According to r²SCAN, sodium [No. 229] (NM calculation) has a formation energy of 0.0 eV per atom.
According to r²SCAN, NiSn6O8 [No. 225] has a formation energy of -1.4 eV per atom.
At the HSE06 level, KNaTiO2(O2) [Cc] shows a formation energy of -2.1 eV per atom.
At the r²SCAN level, Hf3TiO6 [No. 35] shows a formation energy of -3.3 eV per atom.
At the HSE06 level, Mn11ScGe11BO36 [No. 1] shows a formation energy of -1.9 eV per atom.
At the r²SCAN level, NbRh3Pd2 [No. 160] shows a formation energy of -0.4 eV per atom.
According to HSE06, AgAuSc2O4 [No. 187] has a formation energy of -2.4 eV per atom.
According to r2SCANh, Cu16SiB15NSe31 [No. 1] has a formation energy of -0.2 eV per atom.
According to PBEsol, Sc2Zr9MoN12 [C2/m] has a formation energy of -1.8 eV per atom.
At the HSE06 level, PaBO4 [I41/amd] shows a formation energy of -3.2 eV per atom.
At the r2SCANh level, Cu16B16PoS31 [No. 3] shows a formation energy of -0.4 eV per atom.
According to optB86b-vdW, CsMgAs [No. 129] has a formation energy of -0.8 eV per atom.